{"formula": "HfNbO4", "sg": "P-421m", "xc": "TPSS", "density of states within about 0.4 eV of the Fermi level [states/eV per atom]": 0.559}
{"formula": "Ba2Cu2BiAs", "sg": "P-6m2", "case": "P-6m2 order with 50% unlike pairs", "xc": "r2SCAN", "density of states within about 0.4 eV of the Fermi level [states/eV per atom]": 0.174, "energy relative to the P-6m2 order with 0% unlike pairs [meV/atom]": -13.94}
{"formula": "Mg2ZrTaN4", "sg": "Imma", "case": "Imma order with 46% unlike pairs", "xc": "HSE06", "density of states within about 0.4 eV of the Fermi level [states/eV per atom]": 0.174}
{"formula": "Ti5Co6Ni", "sg": "Immm", "case": "at 3 GPa", "xc": "MS-PBEl", "density of states within about 0.4 eV of the Fermi level [states/eV per atom]": 0.730}
{"formula": "Mo2NbSnS8", "sg": "Amm2", "case": "-0.8% uniaxial strain along [001]", "xc": "HSE06+D3(BJ)", "density of states within about 0.4 eV of the Fermi level [states/eV per atom]": 0.243, "energy relative to the unstrained cell [meV/atom]": 0.457, "uniaxial stress, positive in tension [GPa]": -1.106}
{"formula": "Os3O6Br5Cl", "sg": "Fmm2", "case": "+1% uniaxial strain along [100]", "xc": "LDA", "density of states within about 0.4 eV of the Fermi level [states/eV per atom]": 0.683}
{"formula": "FeIr2Zn", "sg": "P4/mmm", "case": "+2% biaxial strain in the (001) plane", "xc": "r²SCAN+SOC", "density of states within about 0.4 eV of the Fermi level [states/eV per atom]": 0.690, "largest spin moment on one atom [μB]": 3.024, "largest orbital moment on one atom, in size [μB]": 0.090}
{"formula": "TcPdO4", "sg": "P21/c", "case": "+3% biaxial strain in the (001) plane", "xc": "TASK", "density of states within about 0.4 eV of the Fermi level [states/eV per atom]": 0.515}
{"formula": "Ce2Zn17", "sg": "R-3m", "xc": "LDA", "density of states within about 0.4 eV of the Fermi level [states/eV per atom]": 1.082, "spin polarisation near the Fermi level [%]": 43.61, "largest spin moment on one atom [μB]": 0.561}
{"formula": "Mg2Hg2Zn3CuS8", "sg": "Pm", "xc": "LAK", "density of states within about 0.4 eV of the Fermi level [states/eV per atom]": 0.307}
{"formula": "Ir7NiGe4", "sg": "C2/m", "xc": "HSE03", "density of states within about 0.4 eV of the Fermi level [states/eV per atom]": 0.433}
{"formula": "Nb4WSe10", "sg": "R3m", "xc": "rVV10", "density of states within about 0.4 eV of the Fermi level [states/eV per atom]": 0.623}